Computed values

VCsSSe2 in P-1, (010) slab, 19.7 Å film by r²SCAN+rVV10 → IP 3.38 eV
Sb6S4Se2Te3, neutral antisite S on the Se sublattice (3-fold site) in a sheet, 30-atom cell by HISS (remark: doubtful) → IP 5.48 eV
ZnCdO2 in Pna2_1, (100) slab, 11.8 Å film by PBEsol → IP 5.64 eV
HgCdS2 in Pmc2_1, (010) slab, 14.3 Å film by vdW-DF3-opt2 → IP 5.95 eV
Li2KF3 in I4/mmm, (100) slab, 9.4 Å film by PBEsol → IP 7.08 eV
Ba3GeO in Pnma, (001) slab, 3.7 Å film by r²SCAN+D3(BJ) → IP 2.10 eV
RuSbAs in P2_1/c, (110) slab, 12.4 Å film by HISS+SOC (remark: doubtful) → IP 5.14 eV
scheelite-type CaMoO4 in I41/a, (101) surface, 9.5 Å film by HISS → IP 7.92 eV